DFT results

crystal; case; theory; length of the newly formed Si-Si bond in the product [angstrom]; interatomic distance of the newly created H-Si bond in the reaction product [angstrom]
2×1-reconstructed Si(001), otherwise Br-terminated; reaction SiH2Cl2(g) → SiHCl2* + H* (dissociative adsorption) at the two atoms of one dimer (bare Si and bare Si), 2.36 nm² supercell; r2SCAN+rVV10; 2.36; 1.49